Calculated properties

F-43m GaAs host with calcium incorporated at 3.12% of the gallium lattice positions (6.9×10²⁰ cm⁻³), without spin-orbit coupling, periodic arrangement of neutral dopant atoms, undoped bulk r2SCAN cell dimensions; LAK on r2SCAN geometries (remark: the same calculation in HSE06 missed its lab check; the mass is rough, as the band is strongly mixed); optical effective mass of the holes: 0.589 m_e; unscreened plasma energy: 1.27 eV
2H-stacked MoS₂ (P63/mmc) in which phosphorus substitutes for 1.56% of the sulfur atoms (impurity density 5.8×10²⁰ cm⁻³), layered bulk, neutral dopants in a periodic supercell, undoped r2SCAN+rVV10 lattice parameters, without SOC; HSE06 on r2SCAN+rVV10 geometries (remark: this method missed its lab check); optical effective mass of the holes: 0.809 m_e; unscreened plasma energy: 0.991 eV
InAlP₂ (P-4m2) doped with beryllium to 6.8×10²⁰ cm⁻³ (6.25% of the aluminum sites), ordered alloy, periodic dopants in charge state q = 0, undoped lattice parameters from r2SCAN, w/o SOC; LAK on r2SCAN geometries (remark: the same calculation in HSE06 missed its lab check); optical effective mass of the holes: 0.717 m_e; unscreened plasma energy: 1.14 eV